Simulation summary

Compound; Space group; Method; Result
monoclinic RuNa₂O₃; C2/m; r2SCAN; electron band mass 18.00 m_e
orthorhombic GaKOS; Pmc2₁; r2SCAN; "Bader partial charge averaged over K sites 0.83 e; Bader partial charge averaged over Ga sites 1.64 e; Bader partial charge averaged over O sites -1.35 e; Bader partial charge averaged over S sites -1.12 e"